According to r²SCAN, zinc-blende InBi has a formation energy of -0.09 eV per atom.
At the r²SCAN level, Fe3Co3Rh2 (R-3m, #166) shows a density of 9.20 g/cm³, an energy above competing phases of 84 meV/atom, a cohesive energy of 4.97 eV/atom and a states at Fermi level of 0.73 per eV per atom.
According to r2SCAN+U+rVV10, BiNi2TiO6 (Pbcn, #60) has a volume of 11.0 Å³ per atom.
According to r²SCAN, SrTiCu (Imma, #74) has a density of 4.85 g/cm³, an energy above competing phases of 437 meV/atom, a cohesive energy of 3.12 eV/atom and a states at Fermi level of 0.73 per eV per atom.